Simulation summary

Compound & Space group & Case & Functional & Remark & Result \\
\hline
monoclinic hafnium dioxide & - & N_i, total magnetization (μB): 0 for q = -1, 1 for q = -2 & DFT-HSE06 & one charge is never the lowest (negative U); from an extrapolated curve; such values missed their lab check & lattice relaxation energy in charge state -2, starting from the relaxed structure of charge state -1 3.59 eV \\
beta-Si3N4 & P63/m & Ge on Si's site, net spin 0 μB at charge 0 and 1 μB at charge -1 & HISS & one charge is never the lowest (negative U); from an extrapolated curve; such values missed their lab check & lattice relaxation energy in charge state -1, starting from the relaxed structure of charge state 0 1.50 eV; dimensionless Huang–Rhys coupling constant S for the defect relaxing in charge state -1 from its charge 0 geometry 31 \\
alpha-quartz silicon dioxide & P3221, no. 154 & Cr_Si, total magnetization (μB): 1 for q = +1, 2 for q = 0 & HISS & such values missed their lab check & lattice relaxation energy in charge state +1, starting from the relaxed structure of charge state 0 1.20 eV; dimensionless Huang–Rhys coupling constant S for the defect relaxing in charge state +1 from its charge 0 geometry 18; ħΩ (charge +1, +1/0 configuration coordinate) 57 meV; lattice relaxation energy in charge state 0, starting from the relaxed structure of charge state +1 1.27 eV; dimensionless Huang–Rhys coupling constant S for the defect relaxing in charge state 0 from its charge +1 geometry 19; ħΩ (charge 0, +1/0 configuration coordinate) 58 meV \\
diamond cubic silicon & - & Ir_i, total magnetization (μB): 1 for q = 0, 0 for q = -1 & DFT-r2SCAN & such values missed their lab check & lattice relaxation energy in charge state 0, starting from the relaxed structure of charge state -1 0.13 eV; dimensionless Huang–Rhys coupling constant S for the defect relaxing in charge state 0 from its charge -1 geometry 13; ħΩ (charge 0, 0/-1 configuration coordinate) 10 meV; lattice relaxation energy in charge state -1, starting from the relaxed structure of charge state 0 0.16 eV; dimensionless Huang–Rhys coupling constant S for the defect relaxing in charge state -1 from its charge 0 geometry 17; ħΩ (charge -1, 0/-1 configuration coordinate) 10 meV \\